First-principles data

Q: What does PBEsol give for tetragonal La3Si2 (space group P4/mbm, tetragonal) (along: 0 0 1)?
A: The ideal tensile strength is 12.5 GPa and the tensile strain at the peak stress is 28 %.